PBEsol on rescaled r2SCAN geometries run on tantalum arsenide TaAs [No. 109], isolated [100] wire in vacuum, 1.86 nm in diameter,, 54 atoms/cell, cell formula Ta27As27 (remark: not checked against measurements; partly reconstructed from the ideal cut) finished: formation energy per atom relative to the parent bulk crystal at 0 K = 0.563 eV atom⁻¹, energy relative to bulk, normalised to the nominal surface area (T = 0 K) = 2.45 J/m2
RPBE on rescaled r2SCAN geometries run on Mo3Si [Pm-3n], free-standing 0.78 nm diameter [100] nanowire, 16 atoms per repeat, as Mo12Si4 (remark: not checked against measurements) finished: formation energy per atom relative to the parent bulk crystal at 0 K = 1.297 eV atom⁻¹, energy relative to bulk, normalised to the nominal surface area (T = 0 K) = 2.73 J/m2